{"compound": "Ge7C", "space_group": "Amm2", "system": "(001) plane strained biaxially by +1.6%", "method": "GFN1-xTB (tight binding)", "density of states N(E) averaged over approximately EF ± 0.2 eV [states/eV per atom]": 0.155, "strain energy per atom [meV atom⁻¹]": 3.997, "mean in-plane normal stress in the tension-positive convention [GPa]": 1.776}
{"compound": "ZrMo3CN3", "space_group": "Amm2", "system": "at the lattice parameters of ZrNb3CN3", "method": "LDA", "density of states N(E) averaged over approximately EF ± 0.2 eV [states/eV per atom]": 0.660}